Computed values

DFT (r2SCAN) run on tricalcium magnesium disilicate in #15 finished: hole effective mass mh* at 6° from [100] = 3.1 m0, hole effective mass at 6° from the normal to the ab plane = 10 m0, b-axis hole effective mass = 12 m0
DFT (r2SCAN) run on MnPdZnGa in #216 finished: ΔEf = -0.37 eV/atom
DFT (r2SCAN) run on Ba2Pt3AgIn4 in #115 finished: plasma energy = 3.89 eV, Fermi-surface rms average of vF = 5.22 ×10⁵ m/s, bulk resistivity × electron mean free path = 18.1 ×10⁻¹⁶ Ω m², smallest principal plasma frequency = 3.05 eV, largest intraband plasma frequency = 4.25 eV, resistivity × MFP along the best axis = 14.7 ×10⁻¹⁶ Ω m²
r²SCAN+rVV10 run on C12H7LaN2O7 in #9 finished: La 5d PDOS per atom integrated over occupied states = 1.1, occupied La 5d band centre relative to the VBM = -4.04 eV, La 4f PDOS per atom integrated over occupied states = 0.2, occupied La 4f band centre relative to the VBM = -2.78 eV, C 2p PDOS per atom integrated over occupied states = 2.4, occupied C 2p band centre relative to the VBM = -5.41 eV
r²SCAN+rVV10 run on Rb3PaNp3S8 in #166 finished: local magnetic moment on Pa = 0.97 μB, local magnetic moment on Np = 3.64 μB
DFT (r2SCAN) run on Th2Hg3Sn3 in #47 finished: real part ε1 of the complex permittivity for 633 nm light = -11, absorptive part ε2 of the complex permittivity for 633 nm light = 18
r²SCAN+rVV10 run on AgCu5Cl12 in #2 finished: E above hull = 21 meV per atom, cohesive energy = 2.94 eV/atom, crystallographic density Dx = 3.68 g cm⁻³
r²SCAN with spin–orbit coupling run on AgGeF5 in #15 finished: spin-orbit-induced spin splitting in the valence band = 0.00 meV, linear-in-k valence-band spin-splitting parameter = 0.00 eV Å, conduction-band spin splitting = 0.00 meV, linear spin-splitting coefficient of the conduction band = 0.00 eV Å
DFT (r2SCAN) run on Zr3Mn2Ga in #123 finished: reflectance (λ = 450 nm) = 49 %, reflectance (λ = 550 nm) = 60 %, reflectance (λ = 633 nm) = 60 %, reflectance (λ = 650 nm) = 60 %
r²SCAN+rVV10 run on V2O5 in C2/m finished: V 3d PDOS per atom integrated over occupied states = 2.9, occupied V 3d band centre relative to the VBM = -3.40 eV, O 2p PDOS per atom integrated over occupied states = 4.7, occupied O 2p band centre relative to the VBM = -2.49 eV
r²SCAN+U run on Sr6YFe(BO3)6 in #148 finished: local magnetic moment on Fe = 4.05 μB
DFT (r2SCAN) run on TiRh7 in #225 finished: ΔEf = -0.35 eV/atom